Simulation summary

We ran r²SCAN+rVV10 on Pca2₁ HfO$_2$:N (3.12% anion-site substitution, 1.56% of O sites vacant for charge compensation) (biaxially strained (-2%) (111) film, Hf$_{32}$O$_{61}$N$_2$ cell, single-domain reversal with O anions crossing the cation planes, through the Pbcm structure) and found that its V‡ per cation site is 32.07 Å3 and its theoretical band gap (at the transition state) is 3.19 eV.
We ran r²SCAN+rVV10 on layered hexagonal (held flat) AlN with Sr on 12.5% of the cation sites and Zr on 12.5% of the cation sites (stress-free, one quasi-random Al36Sr6Zr6N48 cell) and found that its volume per cation site is 23.05 Å3 and its lattice constant ratio (c/a) is 1.226.
When polar o-HfO$_2$ with 12.5% of the cations replaced by Ce (ε = 0% (biaxial), (001) film, Hf$_{28}$Ce$_4$O$_{64}$ SQS supercell, uniform P reversal along the tetragonal-mediated path) is calculated with r²SCAN+rVV10, the V‡ per cation site is 34.11 Å3 and the theoretical band gap (at the transition state) is 2.55 eV.
When polar orthorhombic (Pca21) Hf0.5Zr0.5O2 with N on 3.12% of the anion sites and F on 3.12% of the anion sites (stress-free, one quasi-random Hf16Zr16O60N2F2 cell, uniform polarization reversal through the tetragonal structure) is calculated with r²SCAN+rVV10, the V‡ per cation site is 33.60 Å3 and the theoretical band gap (at the transition state) is 4.44 eV.
We ran r²SCAN+rVV10 on vacancy-compensated La-doped Pca2₁ Hf$_{0.75}$Zr$_{0.25}$O$_2$, La on 12.5% of cation sites and vacancies on 3.12% of O sites (no applied stress, Hf$_{21}$Zr$_7$La$_4$O$_{62}$ quasirandom supercell (one configuration), homogeneous reversal via polar-spacer layer interchange) (remark: the band's highest image may be no saddle) and found that its V‡ per cation site is 35.24 Å3 and its theoretical band gap (at the transition state) is 3.83 eV.
When AlN:Mg,Hf (16.7 and 16.7 cat%, respectively), layered hexagonal structure with the layers fixed flat (in-plane lattice fixed to that of wurtzite (0001) at 0% biaxial strain, one Al$_{32}$Mg$_8$Hf$_8$N$_{48}$ special quasirandom structure) is calculated with r²SCAN+rVV10, the volume per cation site is 20.45 Å3, the lattice constant ratio (c/a) is 1.394 and the mean in-plane stress (tensile positive) is -26.0 GPa.
When polar orthorhombic (Pca21) ZrO2 with Ca on 3.12% of the cation sites, compensating vacancies on 1.56% of the O sites and uncompensated vacancies on 3.12% of the O sites (stress-free, one quasi-random Zr31CaO61 cell, uniform polarization reversal with the polar and spacer layers swapping roles) is calculated with r²SCAN+rVV10 (remark: an electronic state is unsure), the V‡ per cation site is 34.00 Å3 and the theoretical band gap (at the transition state) is 1.30 eV.
We ran r²SCAN+rVV10 on Gd-substituted wurtzite GaN (33.3% cation-site substitution) (biaxially strained (-3%) (0001) film, single Ga$_{32}$Gd$_{16}$N$_{48}$ SQS, coherent polarization reversal through the layered hexagonal phase) (remark: 4f levels left out) and found that its V‡ per cation site is 27.63 Å3, its axial ratio c/a at the transition state is 1.772 and its theoretical band gap (at the transition state) is 1.17 eV.
When vacancy-compensated La-doped Pca2₁ ZrO$_2$, La on 6.25% of cation sites and vacancies on 1.56% of O sites (ε = 0% (biaxial), (111) film, Zr$_{30}$La$_2$O$_{63}$ SQS supercell, uniform P reversal, spacer and polar layers trading places) is calculated with r²SCAN+rVV10, the V‡ per cation site is 34.52 Å3 and the theoretical band gap (at the transition state) is 4.02 eV.
We ran r²SCAN+rVV10 on Cd-substituted wurtzite ZnS (25% cation-site substitution) (zero pressure, single Zn$_{36}$Cd$_{12}$S$_{48}$ SQS realization, lowest switching path found with all atoms free to move independently, 48 f.u.) and found that its V‡ per cation site is 42.31 Å3, its axial ratio c/a at the transition state is 1.637 and its theoretical band gap (at the transition state) is 2.36 eV.
We ran r²SCAN+rVV10 on layered hexagonal AlN (layers constrained to be planar) co-doped with 2.08% Si on the cation sublattice and 2.08% C on the anion sublattice (no applied stress, one SQS realization with cell contents Al$_{47}$SiCN$_{47}$) and found that its volume per cation site is 19.38 Å3 and its lattice constant ratio (c/a) is 1.261.
When polar o-Hf$_{0.5}$Zr$_{0.5}$O$_2$ with 6.25% of the cations replaced by Sn ((111) thin film, in-plane biaxial strain +2%, one Hf$_{15}$Zr$_{15}$Sn$_2$O$_{64}$ quasirandom supercell, homogeneous ferroelectric switching along the Pbcm path in which O²⁻ penetrates the cation planes) is calculated with r²SCAN+rVV10, the V‡ per cation site is 33.66 Å3 and the theoretical band gap (at the transition state) is 4.21 eV.
We ran r²SCAN+rVV10 on Y-substituted wurtzite AlN (33.3% cation-site substitution) (biaxially strained (-2%) (0001) film, single Al$_{32}$Y$_{16}$N$_{48}$ SQS, coherent polarization reversal through the layered hexagonal phase) and found that its V‡ per cation site is 24.17 Å3, its axial ratio c/a at the transition state is 1.584 and its theoretical band gap (at the transition state) is 2.49 eV.
We ran r²SCAN+rVV10 on Si,Ti co-doped antipolar orthorhombic Pbca ZrO$_2$ with 3.12% Si and 3.12% Ti on the cation sites (no applied stress, one SQS realization with cell contents Zr$_{30}$SiTiO$_{64}$) and found that its volume per cation site is 33.26 Å3.
We ran r²SCAN+rVV10 on zinc blende AlN with Mg on 12.5% of the cation sites and W on 4.17% of the cation sites (stress-free, one quasi-random Al40Mg6W2N48 cell) and found that its volume per cation site is 21.66 Å3.
We ran r²SCAN+rVV10 on wurtzite GaN with In on 8.33% of the cation sites ((0001) film at 0% biaxial strain, one quasi-random Ga44In4N48 cell, uniform polarization reversal through the layered hexagonal structure) and found that its V‡ per cation site is 22.77 Å3, its axial ratio c/a at the transition state is 1.595 and its theoretical band gap (at the transition state) is 2.23 eV.